Computed values

[r2SCAN+rVV10] non-crystalline GeO₂, reaction Ge-O + HF → Ge-F + H-O of one molecule with one Ge-O bond, at one 1.76 Å bond picked as typical, with the attacked Ge bonded to O at 1.75, O at 1.76, O at 1.77 and O at 1.77 Å, and the leaving O to 2 Ge at an angle of 126° to the bond, with the molecule beside it, before it reacts (remark: a learned potential made the glass): Ge–O distance for the scissile bond (attacked to departing atom) = 1.77 Å, interatomic distance from the attacked Ge center to the F of the reacting molecule = 2.58 Å, internuclear distance r from the transferred H to the F of the attacking molecule = 0.98 Å, distance d(O–H) between the leaving and transferred atoms = 3.34 Å